ScTi5N4 [Fddd] | PBEsol | volume per atom 12 Å3/atom
Rb3BAs2 [C2/c] | r2SCAN+rVV10 | density 3.39 g cm⁻³ | E$_{hull}$ (compound itself excluded from the hull) 59 meV/atom | cohesive energy (E$_{coh}$) 2.93 eV per atom; vs experimental value: density = 3.334 g/cm³ (monoclinic, single crystal, X-ray density)
ZrN [P6$_3$/mmc], (10$\bar{1}$0) surface plane | LDA | WF 3.3 eV; vs experimental value: ZrN (Fm-3m): work function = 3.9 eV
Li4Sr4Sb3As [Pm] | DD-RSH-CAM with spin-orbit coupling | calculated DD-RSH-CAM E$_g$(min. direct) − E$_g$(fundamental) 0.00 eV
Lu2S3 [C2/m] | r2SCAN+D4 | density 6.21 g cm⁻³ | E$_{hull}$ (compound itself excluded from the hull) 58 meV/atom; vs experimental value: Lu2S3 (corundum, R-3c): density = 6.26 g/cm³
Mo$_{20}$FeSi$_{42}$ [Immm], H$_\text{i}$ defect | r²SCAN | binding energy of an extra hydrogen atom to the host lattice -1.23 eV | lattice volume expansion due to a single hydrogen interstitial 3.6 Å³ | total magnetic moment of the cell with one extra H atom relative to the pristine cell 0.01 μB
ordered Hf$_{0.2}$Zr$_{0.8}$N [I4/m] | r²SCAN | net magnetization 0.0 μB per atom
HgGaF$_5$ [C2/c], (010) surface plane | r2SCAN+rVV10 | surface energy 0.6 J/m2
KInS$_2$ [C2/c] | HSE06+D3 | calculated smallest direct gap 3.32 eV | calculated band gap with SOC 3.30 eV | density 3.39 g cm⁻³ | E$_{hull}$ (compound itself excluded from the hull) 5 meV/atom
KI$_3$ [Cmcm] | r2SCAN+rVV10 | net magnetization 0.0 μB per atom
Li$_8$PbHg$_4$Sn$_3$Te$_{16}$ [P$\bar{4}$m2] | r2SCAN+rVV10 | G-modulus 11 GPa | Young modulus 28 GPa
CuGeSiO$_5$ [Pnma] | r2SCAN+U+rVV10 | G-modulus 42 GPa | Young modulus 107 GPa
SrNi$_4$B [P6/mmm] | r²SCAN | calculated bandgap 0.0 eV
LiSr$_2$AsSe [P6$_3$/mmc], (20$\bar{2}$1) surface plane | r2SCAN+rVV10 (remark: may be polar) | surface energy 0.8 J/m2
La$_3$SiBr$_2$ [I4/mmm] | r2SCAN+rVV10 | net magnetization 0.0 μB per atom
La$_{16}$Ni$_7$CrO$_{24}$F$_{16}$ [P$\bar{1}$] | r2SCAN+U (remark: the magnetic order is undecided) | largest atom-resolved magnetic moment 3.07 μB | saturation magnetization 0.08 T | ferromagnetic stabilization energy relative to the lowest competing magnetic order -51 meV per magnetic atom
Sr$_2$Pt [Fm$\bar{3}$m] | r2SCAN+rVV10 | average formation energy E$_f$ for a vacancy set 1.11 eV
NiSbAsO4 [Pmc21] | r2SCAN+U | density 5.28 g cm⁻³ | E$_{hull}$ (compound itself excluded from the hull) -9 meV/atom
ordered InGeTe$_{0.5}$Se$_{0.5}$ [R3m] | r2SCAN+rVV10 | net magnetization 0.0 μB per atom
Sr$_7$In$_3$O$_2$ [Cmmm] | r²SCAN (remark: the magnetic order is undecided) | net magnetization 0.0 μB per atom
BaMgO$_2$ [P3$_1$21], Au$_\text{i}$ defect | the study of a defect (r2SCAN, against HSE06's band edges) | defect formation energy at mid-gap under the most favorable growth conditions 2.70 eV | interstitial incorporation energy of gold from its elemental phase, with the Fermi level at the centre of the band gap 2.70 eV
ordered Cs$_{0.5}$Li$_{0.5}$Ni$_6$TaO$_9$ [C2/m] | r2SCAN+U | volume per atom 12 Å3/atom
Rb$_5$SiO$_4$(OH) [C2/m] | GW (G0W0@r2SCAN) | calculated bandgap 5.6 eV
V$_2$O$_5$ [C2/m] | r2SCAN+D4 | density 3.42 g cm⁻³; vs experimental value: V2O5 (Pmmn): density = 3.352 g/cm³ (295.75 K, pyknometry)